DFT results

According to spin-polarised G₀W₀@HSE06 (with PBE+U's spin-orbit coupling added), NiAs-type MnSe in P6$_{3}$/mmc has a splitting of the conduction edge between the spins by G0W0 from HSE06 with spin-orbit coupling of 0.00 eV, a band gap by G0W0 from HSE06 with spin-orbit coupling of 2.57 eV and a margin from the conduction edge up to the lowest empty d level by G0W0 from HSE06 with spin-orbit coupling of 0.00 eV.

According to spin-polarised G₀W₀@HSE06 (with PBE+U's spin-orbit coupling added), O3-KCrS$_{2}$ has a splitting of the conduction edge between the spins by G0W0 from HSE06 with spin-orbit coupling of 0.32 eV, a band gap by G0W0 from HSE06 with spin-orbit coupling of 3.29 eV and a margin from the conduction edge up to the lowest empty d level by G0W0 from HSE06 with spin-orbit coupling of 0.00 eV.

At the spin-polarised G₀W₀@HSE06 (with PBE+U's spin-orbit coupling added) level, hausmannite (Mn$_{3}$O$_{4}$) shows a splitting of the conduction edge between the spins by G0W0 from HSE06 with spin-orbit coupling of 0.00 eV, a band gap by G0W0 from HSE06 with spin-orbit coupling of 3.36 eV and a margin from the conduction edge up to the lowest empty d level by G0W0 from HSE06 with spin-orbit coupling of 0.00 eV.

At the spin-polarised G₀W₀@HSE06 (with PBE+U's spin-orbit coupling added) level, Cr2O3 in R-3c shows a splitting of the conduction edge between the spins by G0W0 from HSE06 with spin-orbit coupling of 0.00 eV, a band gap by G0W0 from HSE06 with spin-orbit coupling of 4.88 eV and a margin from the conduction edge up to the lowest empty d level by G0W0 from HSE06 with spin-orbit coupling of 0.00 eV.